tetragonal La2BiO2 (I4/mmm), La-site Na, 1 out of 10 by DFT (PBEsol) → electronic density of states near the Fermi level (within about 0.4 eV) 0.142 states/eV per atom
ordered inverse spinel dimagnesium titanate, Ti-site W, 1 out of 4 by r2SCAN-L → total magnetic moment per cell 2 μB, highest spin magnetic moment among all atomic sites 1.215 μB